[HSE] monoclinic Ir7SbSi10 (space group #6), pair in the middle configuration: electronic density of states near the Fermi level (within about 0.4 eV) = 0.147 states/eV per atom
[GGA-PBEsol] monoclinic Fe4Pt4Pd2MnNi5 (space group #10): electronic density of states near the Fermi level (within about 0.4 eV) = 0.924 states/eV per atom, spin polarization near the Fermi level = -48.03 %, largest normal-mode wavenumber at the simulation cell's Brillouin-zone center = 270.8 cm-1, largest local magnetic moment (spin contribution) = 3.519 Bohr magnetons, alloy formation enthalpy from the C2/m parent compounds Fe2Pt2PdNi3 and Fe2Pt2PdMn3 = -11.89 meV atom⁻¹